r2SCAN predicts that In3Te4 in R-3m, no. 166 has a width of the hyperbolic energy window of 0.27 eV, a C* of 5, a lightness index L* of 73, an a* (CIE 1976 L*a*b*) of 1, a b* of -5 and a minimum principal-axis plasma energy ħω_p,min of 1.95 eV.
r2SCAN predicts that RhNi2Ta in I4/mmm, no. 139 has a width of the hyperbolic energy window of 0.00 eV, a C* of 2, a lightness index L* of 80, an a* (CIE 1976 L*a*b*) of -2, a b* of -2 and a minimum principal-axis plasma energy ħω_p,min of 3.22 eV.
r2SCAN+rVV10 gives RbSn2Sb2 in C2/m a width of the hyperbolic energy window of 0.38 eV, a C* of 8, a lightness index L* of 71, an a* (CIE 1976 L*a*b*) of 5, a b* of -6 and a minimum principal-axis plasma energy ħω_p,min of 0.83 eV.
r2SCAN gives D019 Ti3In in P63/mmc a width of the hyperbolic energy window of 0.00 eV, a C* of 1, a lightness index L* of 77, an a* (CIE 1976 L*a*b*) of 1, a b* of 0.0 and a minimum principal-axis plasma energy ħω_p,min of 1.87 eV.
r2SCAN predicts that Hf2AuAl3 in R-3m has a width of the hyperbolic energy window of 0.00 eV, a C* of 7, a lightness index L* of 78, an a* (CIE 1976 L*a*b*) of -4, a b* of 6 and a minimum principal-axis plasma energy ħω_p,min of 3.37 eV.
r2SCAN predicts that WSi in P4/nmm, no. 129 has a width of the hyperbolic energy window of 0.00 eV, a C* of 2, a lightness index L* of 78, an a* (CIE 1976 L*a*b*) of -1, a b* of 2 and a minimum principal-axis plasma energy ħω_p,min of 3.40 eV.
r2SCAN+rVV10 gives CuNi2Ca2 in Immm, no. 71 a width of the hyperbolic energy window of 0.00 eV, a C* of 1, a lightness index L* of 76, an a* (CIE 1976 L*a*b*) of 1, a b* of -1 and a minimum principal-axis plasma energy ħω_p,min of 3.44 eV.
r2SCAN gives SnMgTm in I4/mmm, no. 139 a width of the hyperbolic energy window of 0.00 eV, a C* of 4, a lightness index L* of 74, an a* (CIE 1976 L*a*b*) of -4, a b* of 2 and a minimum principal-axis plasma energy ħω_p,min of 2.25 eV.
r2SCAN gives Zr21S8 in I4/m, no. 87 a width of the hyperbolic energy window of 0.00 eV, a C* of 3, a lightness index L* of 76, an a* (CIE 1976 L*a*b*) of 1, a b* of 3 and a minimum principal-axis plasma energy ħω_p,min of 1.26 eV.
r2SCAN+rVV10 gives PdNiSi2 in Pmc2_1, no. 26 a width of the hyperbolic energy window of 0.00 eV, a C* of 1, a lightness index L* of 75, an a* (CIE 1976 L*a*b*) of -1, a b* of -1 and a minimum principal-axis plasma energy ħω_p,min of 4.29 eV.
r2SCAN predicts that A15 Nb3Te has a width of the hyperbolic energy window of 0.00 eV, a C* of 5, a lightness index L* of 83, an a* (CIE 1976 L*a*b*) of -2, a b* of 5 and a minimum principal-axis plasma energy ħω_p,min of 4.58 eV.
r2SCAN gives W3Ti in Immm, no. 71 a width of the hyperbolic energy window of 0.00 eV, a C* of 3, a lightness index L* of 80, an a* (CIE 1976 L*a*b*) of 1, a b* of 3 and a minimum principal-axis plasma energy ħω_p,min of 4.90 eV.
r2SCAN gives SnTi6Sb in Pm-3, no. 200 a width of the hyperbolic energy window of 0.00 eV, a C* of 6, a lightness index L* of 78, an a* (CIE 1976 L*a*b*) of 1, a b* of 6 and a minimum principal-axis plasma energy ħω_p,min of 2.75 eV.
r2SCAN predicts that MoTaTi in C2/m, no. 12 has a width of the hyperbolic energy window of 0.00 eV, a C* of 3, a lightness index L* of 79, an a* (CIE 1976 L*a*b*) of 2, a b* of 3 and a minimum principal-axis plasma energy ħω_p,min of 3.79 eV.
r2SCAN predicts that GaMn5 in Cmmm, no. 65 has a width of the hyperbolic energy window of 0.00 eV, a C* of 8, a lightness index L* of 73, an a* (CIE 1976 L*a*b*) of -1, a b* of 8 and a minimum principal-axis plasma energy ħω_p,min of 2.79 eV.
r2SCAN gives Ca3Ni3Al in Cmcm a width of the hyperbolic energy window of 0.00 eV, a C* of 1, a lightness index L* of 78, an a* (CIE 1976 L*a*b*) of 1, a b* of -1 and a minimum principal-axis plasma energy ħω_p,min of 2.17 eV.
r2SCAN predicts that V5C2 in C2/c has a width of the hyperbolic energy window of 0.00 eV, a C* of 1, a lightness index L* of 80, an a* (CIE 1976 L*a*b*) of 1, a b* of 0.4 and a minimum principal-axis plasma energy ħω_p,min of 1.66 eV.
r2SCAN+rVV10 gives Bi2ZnSr in I4/mmm, no. 139 a width of the hyperbolic energy window of 1.12 eV, a C* of 13, a lightness index L* of 71, an a* (CIE 1976 L*a*b*) of -2, a b* of -12 and a minimum principal-axis plasma energy ħω_p,min of 0.71 eV.
r2SCAN gives Cu4Bi5S10 in C2/m, no. 12 a width of the hyperbolic energy window of 0.17 eV, a C* of 3, a lightness index L* of 69.2, an a* (CIE 1976 L*a*b*) of 0.00, a b* of -3 and a minimum principal-axis plasma energy ħω_p,min of 0.47 eV.
r2SCAN+rVV10 gives ZnZr3N in Cmcm, no. 63 a width of the hyperbolic energy window of 0.00 eV, a C* of 7, a lightness index L* of 77, an a* (CIE 1976 L*a*b*) of 0.00, a b* of 7 and a minimum principal-axis plasma energy ħω_p,min of 1.86 eV.
r2SCAN predicts that Hf4CoGa in P4/mcc has a width of the hyperbolic energy window of 0.00 eV, a C* of 5, a lightness index L* of 75.2, an a* (CIE 1976 L*a*b*) of 2, a b* of 5 and a minimum principal-axis plasma energy ħω_p,min of 2.52 eV.
r2SCAN predicts that Fe5Al4 in I4/mmm has a width of the hyperbolic energy window of 0.00 eV, a C* of 2, a lightness index L* of 76, an a* (CIE 1976 L*a*b*) of 1, a b* of -1 and a minimum principal-axis plasma energy ħω_p,min of 4.77 eV.
r2SCAN gives Ga3PdSc3 in C2/m, no. 12 a width of the hyperbolic energy window of 0.00 eV, a C* of 8, a lightness index L* of 75.6, an a* (CIE 1976 L*a*b*) of 0.00, a b* of 8 and a minimum principal-axis plasma energy ħω_p,min of 1.82 eV.
r2SCAN predicts that Co6Fe in C2/m, no. 12 has a width of the hyperbolic energy window of 0.00 eV, a C* of 5, a lightness index L* of 75, an a* (CIE 1976 L*a*b*) of 1, a b* of -5 and a minimum principal-axis plasma energy ħω_p,min of 7.60 eV.
r2SCAN gives TiHfN in Cmmm, no. 65 a width of the hyperbolic energy window of 0.00 eV, a C* of 1, a lightness index L* of 74, an a* (CIE 1976 L*a*b*) of 0.00, a b* of 0.0 and a minimum principal-axis plasma energy ħω_p,min of 2.90 eV.
r2SCAN predicts that PtSrO3 in Pm-3m, no. 221 has a width of the hyperbolic energy window of 0.00 eV, a C* of 40, a lightness index L* of 62.2, an a* (CIE 1976 L*a*b*) of 17, a b* of 36 and a minimum principal-axis plasma energy ħω_p,min of 4.28 eV.
r2SCAN predicts that InMg2Sr3 in P-3m1, no. 164 has a width of the hyperbolic energy window of 0.00 eV, a C* of 5, a lightness index L* of 84, an a* (CIE 1976 L*a*b*) of -4, a b* of 3 and a minimum principal-axis plasma energy ħω_p,min of 3.21 eV.
r2SCAN predicts that Mg13Ir3 in R-3c has a width of the hyperbolic energy window of 0.00 eV, a C* of 1, a lightness index L* of 78, an a* (CIE 1976 L*a*b*) of -1, a b* of 0.0 and a minimum principal-axis plasma energy ħω_p,min of 3.09 eV.
r2SCAN predicts that Tm2Ta3Si4 in P21/c has a width of the hyperbolic energy window of 0.00 eV, a C* of 3, a lightness index L* of 74.2, an a* (CIE 1976 L*a*b*) of 1, a b* of 2 and a minimum principal-axis plasma energy ħω_p,min of 2.41 eV.
r2SCAN+rVV10 predicts that La4GeTe3 in Pm-3m, no. 221 has a width of the hyperbolic energy window of 0.00 eV, a C* of 10, a lightness index L* of 62.5, an a* (CIE 1976 L*a*b*) of -5, a b* of 8 and a minimum principal-axis plasma energy ħω_p,min of 3.47 eV.
r2SCAN+rVV10 predicts that Pd2SbPo in P-6m2, no. 187 has a width of the hyperbolic energy window of 0.00 eV, a C* of 3, a lightness index L* of 86, an a* (CIE 1976 L*a*b*) of 3, a b* of 2 and a minimum principal-axis plasma energy ħω_p,min of 6.03 eV.
r2SCAN predicts that Bi5Sn2Ba4 in P2/m, no. 10 has a width of the hyperbolic energy window of 0.00 eV, a C* of 2, a lightness index L* of 75, an a* (CIE 1976 L*a*b*) of -1, a b* of 2 and a minimum principal-axis plasma energy ħω_p,min of 2.27 eV.